Calculated properties

K3Bi2V3O12 (space group C2/c) was studied in DD-r²SCANH with spin-orbit coupling, where its minimum direct energy gap less the fundamental gap with the dielectric-dependent hybrid DD-r²SCANH equals 0.00 eV.